Computed values

AlAg2La3 in P-3m1 by r2SCAN meta-GGA => N(E) within ~0.2 eV of EF 0.938 states/eV per atom, directionally averaged bare plasma frequency 2.756 eV, Drude ħω_p (ab-plane component) 2.732 eV, unscreened plasma frequency along c 2.802 eV, ρ × λ (directional average) 22.17 10⁻¹⁶ Ω m², product of resistivity and electron mean free path in the ab plane 22.89 10⁻¹⁶ Ω m²